Calculated properties

rev-vdW-DF2//r2SCAN+rVV10 predicts that the reaction aniline → NHPh* + H* (by N-H scission, opening one of the surface's Si-N bonds) on amorphous Si3N4 film surface with NH2 and NH site densities of 4.3 and 4.3 nm⁻², respectively (1.16 nm² supercell) (remark: r2SCAN+rVV10 missed its lab check on barriers; its edge-sharing tetrahedra may be unusually reactive; one patch of a glass that a learned potential made; the slab has a lower form) has a transition-state energy referenced to the reactants at infinite separation of 0.71 eV.
r2SCAN+rVV10 predicts that the reaction Mo(C6H6)2 → Mo(C6H6)* + C6H6 on methylated amorphous SiO2 (a model of SiOCH), with 2.8 Si-CH3 and 1.4 OH per nm² (1.45 nm² cell) (remark: this method missed its lab check on barriers; a lower path may exist; a structure isn't fully relaxed; from a constrained structure, not a true saddle; one patch of a glass that a learned potential made; the slab may have a lower form) has a transition-state energy referenced to the reactants at infinite separation of 0.72 eV.
r2SCAN+rVV10 gives the reaction O-H* + MoO2Cl2 → O-MoO2Cl* + HCl at a full inhibitor layer of CF3COOH (bound by CF3COOH + OH* → C2O2F3* + H2O; 3.6 per nm²) on amorphous Al2O3 with 7.2 OH per nm² (1.11 nm² cell) (remark: not checked against measurements; an unconfirmed saddle; one patch of a glass that a learned potential made; the slab has a lower form) a transition-state energy referenced to the reactants at infinite separation of 0.68 eV and a barrier height measured from the adsorbed state of 1.47 eV.
rev-vdW-DF2//r2SCAN+rVV10 gives the reaction Ru(PhEt)(Et-chd) → Ru(PhEt)* + Et-chd (Ru(PhEt)(Et-chd) = (1-ethyl-1,4-cyclohexadiene)(ethylbenzene)ruthenium) on amorphous HfO2 with 6.7 OH per nm² (1.19 nm² cell) (remark: r2SCAN+rVV10 missed its lab check on barriers; a higher saddle may lie on the way; a lower path may exist; a structure isn't fully relaxed; one patch of a glass that a learned potential made; the saddle may be that of another motion) a transition-state energy referenced to the reactants at infinite separation of 1.53 eV.
optB88-vdW//r2SCAN+rVV10 gives the reaction [C5H6O2]H* + Hf(NEtMe)4 → [C5H6O2]Hf(NEtMe)3* + HNEtMe (Hf(NEtMe)4 = tetrakis(ethylmethylamido)hafnium) at a full inhibitor layer of acetylacetone (enol) (bound by Hacac → C5H7O2* + ½ H2; 2.5 per nm²) on clean Ru(0001) (1.57 nm² supercell) (remark: not checked against measurements; the top may be a constrained point on the way into the layer) a transition-state energy referenced to the reactants at infinite separation of -0.71 eV and a barrier height measured from the adsorbed state of 0.71 eV.
r2SCAN+rVV10 predicts that the reaction [C2H5O]* + Hf(MeCp)2Me(OMe) → Me* + [C2H5O]Hf(MeCp)2(OMe) (Hf(MeCp)2Me(OMe) = methoxo(methyl)bis(methylcyclopentadienyl)hafnium) at a full inhibitor layer of ethanol (bound by EtOH → C2H5O* + ½ H2; 6.7 per nm²), less one molecule per cell, on clean W(110) (1.48 nm² supercell) (remark: not checked against measurements; a higher saddle may lie on the way; an inhibitor lifts off the surface, over an unknown barrier; includes a rearrangement of the surface; the reference layer relaxed to a lower form; the top may be a constrained point on the way into the layer) has a transition-state energy referenced to the reactants at infinite separation of 2.11 eV.
r2SCAN+rVV10 predicts that the reaction P-O + H2 → P-H + H-O of one molecule with one P-O bond in amorphous Si28B6P4O75 (BPSG, 3 B : 2 P : 14 Si) (one representative 1.57 Å P–O bond in a 128° P–O–Si linkage, with 4 O ligands on the attacked P and 1 P and 1 Si on the leaving O) (remark: barely checked against measurements; the glass is a bond-switching model; probably about 0.2 eV too low, to judge by coupled cluster on molecules; the highest of 2 saddles; the H passes by way of another atom; a higher saddle may lie on the way) has a ΔE‡ (relative to the separated gas molecule and glass) of 2.13 eV and an activation energy relative to the molecule's lowest-energy state next to the bond of 2.22 eV.
optB88-vdW//r2SCAN+rVV10 predicts that the reaction [C6H6N]* + MoCl5 → Cl* + [C6H6N]MoCl4 at a full inhibitor layer of aniline (bound by aniline + OH* → C6H6N* + H2O; 2.7 per nm²) on amorphous MoO3 with 4.1 OH per nm² (a model of molybdenum's native oxide) (1.46 nm² cell) (remark: not checked against measurements; from a constrained structure, not a true saddle; one patch of a glass that a learned potential made) has a transition-state energy referenced to the reactants at infinite separation of 0.18 eV and a barrier height measured from the adsorbed state of 1.52 eV.
rev-vdW-DF2//r2SCAN+rVV10 gives the reaction MoOCl4 → MoOCl3* + Cl* at a full inhibitor layer of aniline (bound by aniline → C6H6N* + ½ H2; 2.6 per nm²) on clean Mo(110) (1.54 nm² supercell) (remark: not checked against measurements; the inhibitors move aside, over an unknown barrier; the top may be a constrained point on the way into the layer) a transition-state energy referenced to the reactants at infinite separation of -0.06 eV.
r2SCAN on r2SCAN+rVV10 geometries predicts that the reaction Si-O + H2O → Si-OH + H-O of one molecule with one Si-O bond in amorphous SiOₓ with x = 1.5 (modelled as Si44O66) (at one 1.63 Å bond picked as typical, with the attacked Si bonded to 4 O, and the leaving O to 2 Si at an angle of 156° to the bond) (remark: barely checked against measurements; the glass is a bond-switching model; probably about 0.2 eV too low, to judge by coupled cluster on molecules) has a ΔE‡ (relative to the separated gas molecule and glass) of 1.50 eV and an activation energy relative to the molecule's lowest-energy state next to the bond of 1.77 eV.
optB88-vdW//r2SCAN+rVV10 gives the reaction SiMe3(NMe2) → C5H14NSi* + H* (by C-H scission; SiMe3(NMe2) = (dimethylamino)trimethylsilane) on Ru(0001) surface covered by disordered RuO2 with 3.8 OH/nm² (Ru native-oxide model) (1.57 nm² supercell) (remark: r2SCAN+rVV10 missed its lab check on barriers; its electronic state is in doubt; one patch of a glass that a learned potential made) a transition-state energy referenced to the reactants at infinite separation of -0.32 eV.
rev-vdW-DF2//r2SCAN+rVV10 gives the reaction [CH3O]* + RuCp2 → C5H5* + [CH3O]Ru(C5H5)* (RuCp2 = bis(cyclopentadienyl)ruthenium) at a full inhibitor layer of trimethoxy(propyl)silane (bound by Si(nPr)(OMe)3 → SiC5H13O2* + CH3O*; 1.7 per nm²), less one molecule per cell, on bare TiN(100) (1.78 nm² cell) (remark: not checked against measurements; from a constrained structure, not a true saddle; the constraint may raise the top) a transition-state energy referenced to the reactants at infinite separation of 2.97 eV and a barrier height measured from the adsorbed state of 3.72 eV.
r2SCAN+rVV10 predicts that the reaction O-H* + HfCpCl3 → O-Hf(C5H5)Cl2* + HCl (HfCpCl3 = trichloro(cyclopentadienyl)hafnium) on model native oxide of Cu: Cu2O(100), bridging OH coverage 5.6 per nm² (1.43 nm² supercell) (remark: this method missed its lab check on barriers) has a transition-state energy referenced to the reactants at infinite separation of -0.74 eV.
optB88-vdW//r2SCAN+rVV10 gives the reaction O-H* + Hf(NMe2)4 → O-Hf(NMe2)3* + HNMe2 (Hf(NMe2)4 = tetrakis(dimethylamido)hafnium) at a full inhibitor layer of bis(dimethylamino)dimethylsilane (bound by SiMe2(NMe2)2 + H* → SiC4H12N* + C2H7N; 2.3 per nm²) on hydroxylated monoclinic ZrO2(-111), with 4.5 bridging OH per nm² (1.33 nm² cell) (remark: not checked against measurements; from a constrained structure, not a true saddle; the reference layer relaxed to a lower form) a transition-state energy referenced to the reactants at infinite separation of 4.83 eV, a barrier height measured from the adsorbed state of 5.59 eV and a ΔE_TS, inhibited minus uninhibited surface, each at its best site of 7.05 eV.